Computed values

formula & space group & system & functional & remark & activation energy for Sc-vacancy-mediated diffusion at equilibrium under Sc-rich conditions, referenced to the most stable site [eV] & equilibrium activation energy Q for diffusion via Al vacancies in the Sc-rich limit, measured from its lowest-energy site [eV] & equilibrium activation energy Q for diffusion via Sc vacancies in the Al-rich limit, measured from its lowest-energy site [eV] & activation energy for Al-vacancy-mediated diffusion at equilibrium under Al-rich conditions, referenced to the most stable site [eV] \\
\hline
Al1 Sc1 & Pm-3m & Cr impurity, Δμi ≤ 0 and vacancy E_f ≥ 0 as the only bounds on the rich limits, no limits from other compounds & r2SCAN meta-GGA & this method missed its lab check; this route is in doubt & 3.98 & 3.29 & 1.83 & 5.07 \\